Simulation summary

At the PET-OMat-S (machine-learned potential) level, intermetallic YTi2Rh3 in No. 123 shows a bulk modulus of 139 GPa.